PBEsol+SOC run on P2SrZn2 [P-3m1, #164] finished: hole mass (harmonic mean over directions) = 0.216 m_e
DFT-PBEsol run on C2SnZr [P3m1, #156] (remark: doubtful) finished: hole mass (harmonic mean over directions) = 1.480 m_e
DFT-PBEsol run on Ba5Sb2OSe [P4/mmm] finished: hole mass (harmonic mean over directions) = 0.208 m_e, shear modulus (Hill average) = 21.34 GPa, Young's modulus (Hill average) = 53.84 GPa, elastic constant C11 = 72.82 GPa, elastic constant C12 = 20.09 GPa
TASK run on BaCaO6Pt2 [Amm2, #38] finished: hole mass (harmonic mean over directions) = 2.093 m_e
rVV10 run on Hf3S5Se [Cm, #8] finished: hole mass (harmonic mean over directions) = 0.635 m_e, shear modulus (Hill average) = 24.82 GPa, Young's modulus (Hill average) = 61.28 GPa, Poisson's ratio (Hill average) = 0.234
DFT-r2SCAN run on magnesium wolframate [P21/c, #14] (remark: doubtful) finished: hole mass (harmonic mean over directions) = 3.534 m_e
DFT (LDA) run on palladium(IV) oxide [P63mc, #186] (remark: doubtful) finished: hole mass (harmonic mean over directions) = 4.156 m_e
DFT-PBEsol run on Li4IrO4 [C2/m] (remark: not the ground state; doubtful: the gap is so narrow that the bands may be inverted) finished: hole mass (harmonic mean over directions) = 2.560 m_e
AK13 run on Al4NP3 [P-43m, #215] finished: hole mass (harmonic mean over directions) = 0.532 m_e
DFT-PBEsol run on LiLuSSe [R-3m, #166] finished: hole mass (harmonic mean over directions) = 0.575 m_e, shear modulus (Hill average) = 19.00 GPa, Young's modulus (Hill average) = 51.33 GPa, elastic constant C11 = 77.78 GPa, elastic constant C12 = 51.17 GPa
DFT-PBEsol run on ClLiSeZn [R3m, #160] (remark: doubtful) finished: hole mass (harmonic mean over directions) = 0.325 m_e
WC run on AsLa2NbO8 [I-4m2, #119] (remark: doubtful) finished: hole mass (harmonic mean over directions) = 1.838 m_e